DFT results

Q: What does r2SCAN+U give for a (010) slab of betaII-MnLi2SiO4?
A: The surface energy is 0.57 J/m^2.